First-principles data

Sr$_2$Rh$_4$NiSb$_3$ [P$\bar{4}$m2] / MACE-MPA-0 (machine-learned potential) / stiffness matrix element C44 34.81 GPa / ν$_H$ 0.354 / polycrystalline longitudinal sound velocity 3.969 km/s / polycrystalline shear wave velocity 1.887 km/s / Debye temperature Θ$_D$ from the average sound velocity 228.7 K
Fe$_5$Ir$_4$ [I4/mmm] / DFT-PBEsol (remark: not the ground state; without LO-TO splitting) / highest-frequency Γ mode without LO–TO splitting 266 cm-1
RuPd$_3$Ge$_2$Si$_2$ [P4mm], (001) biaxial strain, ε = +1.5% / DFT-PBEsol / net magnetic moment μ 0.06 μ_B/atom
cubic SrTiO$_3$ [Pm$\bar{3}$m], (111) biaxial strain, ε = -1.2% / DD-r2SCANH / calculated bandgap 3.79 eV; vs observed: unstrained SrTiO3 (Pm-3m): band gap = 3.2 eV (298 K)
In$_8$Ge$_3$ [C2/m] / DFT-r2SCAN / calculated density 7.052 g/cc / average distance from each atom to its closest neighbor 3.040 Å / average of the 12 shortest interatomic distances from the Ge site 3.249 Å
RbLiMoO$_4$ [P31c], (0001) biaxial strain, ε = -0.5% / DFT-r2SCAN / calculated E$_g$ (direct) 5.002 eV
MgHfPtZn [F$\bar{4}$3m] / PET-OMat-S (machine-learned potential) / mean atomic volume 17.2 Å^3/atom
C$_2$H$_5$N$_7$O$_4$ [P2$_1$/c], at 1.5 GPa / DD-PBE0 / calculated bandgap 4.54 eV
Al4SbSe3 [I4/mmm] / MACE-MPA-0 (machine-learned potential) / formation energy from the elements -0.36 eV per atom
C$_{10}$H$_{10}$F$_6$IN$_2$P [C2/m], (100) biaxial strain, ε$_∥$ = -1.5%, ε$_⊥$ = 0 / rVV10 (remark: doubtful) / electron effective mass m* 2.43 m_e
corundum-type V$_2$O$_3$ [R$\bar{3}$c], (11$\bar{2}$0) biaxial strain, ε = +1% / DFT-r2SCAN / net magnetic moment μ 0.80 μ_B/atom
SiSe$_2$ [I$\bar{4}$2d], at 6 GPa / TASK / calculated E$_g$ (direct) 2.749 eV
SrBrCl [Cmmm] / DFT-r2SCAN / mean atomic volume 36.3 Å^3/atom
Mg2Sc2Ti [I4/mmm], +2.25% shear strain between [001] and [110] / DFT-HSE06 / calculated bandgap 0.00 eV
Sr$_2$NiAuAl$_4$ [Amm2], (001) biaxial strain, ε$_∥$ = -3%, ε$_⊥$ = 0 / DFT-PBEsol (remark: doubtful) / E(ε) − E(0) 22.32 meV/atom
NaCaHfNbO$_6$ [F$\bar{4}$3m], in the unit cell of NaSrHfNbO$_6$ / DFT-r2SCAN / electron effective mass m* 0.53 m_e